{"compound": "InGaZnO4", "space_group": "P2/m", "system": "Si on Ga's site next to Si on Ga's site, Ga and Zn ordered in rows, charge +2, Ci but nearly C2h symmetry, local vibrational mode: the 3rd highest of 8", "method": "HSE06 at r2SCAN's lattice", "remark": "its lab check passed, but had no case like this", "ω_harm [cm⁻¹]": 863}
{"compound": "amorphous SiO2 with 4.1 OH per nm²", "system": "methoxo(methyl)bis(methylcyclopentadienyl)hafnium adsorbed on a full inhibitor layer of acetic acid (bound by AcOH + OH* → C2H3O2* + H2O; 3.4 per nm²), less one molecule per cell,, 1.45 nm² cell", "method": "optB88-vdW//r2SCAN+rVV10", "remark": "not checked against measurements; one patch of a glass that a learned potential made; the slab has a lower form", "non-dissociative adsorption energy (negative if bound) [eV]": -1.34}